Simulation summary

Formula & System & Method & Remark & Result \\
\hline
a parallel bilayer of CdI2-type ZnBr2 on PtSe2 in AbC AbC stacking & sites lettered from the bottom, anions in capitals, strained to a common lattice & optB86b-vdW & not checked against measurements & absolute VBM position (referenced to the vacuum above) -5.624 eV; CB edge position vs. top vacuum level -4.260 eV \\
bilayer of boron phosphide on MoSSe (S-Mo-Se from the bottom) in AbA Ca stacking & sites labeled bottom to top, uppercase for anions and lowercase for cations, strained to the same lattice parameter & HSE06 on r2SCAN+rVV10 geometries & not checked against measurements & valence-band maximum (VBM) at K vs. vacuum above the slab -5.397 eV; layer-projected weight of the valence band maximum (VBM) on layer 1 from the bottom 55 %; layer-projected weight of the valence band maximum (VBM) on layer 2 from the bottom 45 %; K-valley conduction band edge E_c relative to the vacuum level on the upper side -4.111 eV; CBM weight on layer 1 from the bottom 5 %; CBM weight on layer 2 from the bottom 95 % \\